Calculated properties

crystal, system, theory, remark, bond dissociation energy at 0 K [eV]
gas-phase dissociation Me2SO2 → CH3SO2CH2 + H, parent molecule: dimethyl sulfone, ωB97M-V//ωB97X-D3(BJ), not checked against measurements, 4.45
CHCHO + H channel of gas-phase CH2CHO dissociation, parent molecule: vinoxy radical, PBE0-D3(BJ)//ωB97X-D3(BJ), "not checked against measurements; a species has a lower, rearranged form", 4.58
gas-phase dissociation LaCl2(NEtMe) → LaCl(NEtMe) + Cl, -, PBE0-D3(BJ)//ωB97X-D3(BJ), not checked against measurements, 5.36
the gas-phase dissociation AsH2(NEtMe) → AsH(NEtMe) + H, -, CCSD(T)//ωB97X-D3(BJ), not checked against measurements, 2.84
MoF2 + H channel of gas-phase MoHF2 dissociation, -, CCSD(T)//ωB97X-D3(BJ), not checked against measurements, 2.68
gas-phase InH2(OH2) fragmentation yielding InH2 and H2O, -, PBE0-D3(BJ)//ωB97X-D3(BJ), not checked against measurements, 0.34
gas-phase dissociation ZrCpH2 → ZrH2 + Cp, -, CCSD(T)//ωB97X-D3(BJ), not checked against measurements, 4.86
ZnI + Br channel of gas-phase ZnBrI dissociation, -, ωB97M-V//ωB97X-D3(BJ), not checked against measurements, 3.73
GaCl + Br channel of gas-phase GaClBr dissociation, -, r2SCAN-D4//ωB97X-D3(BJ), not checked against measurements, 1.74
gas-phase dissociation GaMe3 → GaMe2 + CH3, -, B2GP-PLYP-D3(BJ)//ωB97X-D3(BJ), not checked against measurements, 3.17
gas-phase MoO2Cl(NH2) fragmentation yielding MoO2Cl and NH2, -, CCSD(T)//ωB97X-D3(BJ), not checked against measurements; some of this molecule's thresholds have a large triples correction, 3.92
gas-phase dissociation RuMe4 → RuMe3 + CH3, -, PBE0-D3(BJ)//ωB97X-D3(BJ), not checked against measurements, 2.59
the gas-phase dissociation RuCl3Br → RuCl3 + Br, -, ωB97M-V//ωB97X-D3(BJ), not checked against measurements; a ground state's spin is unsure, 1.82
gas-phase dissociation CH2=CF → CF + CH2, parent molecule: 1-fluorovinyl radical, PBE0-D3(BJ)//ωB97X-D3(BJ), not checked against measurements, 5.46
CHCl + F channel of gas-phase CHFCl dissociation, -, B2GP-PLYP-D3(BJ)//ωB97X-D3(BJ), not checked against measurements; a ground state's spin is unsure, 4.87
gas-phase dissociation BMeBr → BMe + Br, -, B2GP-PLYP-D3(BJ)//ωB97X-D3(BJ), not checked against measurements, 3.35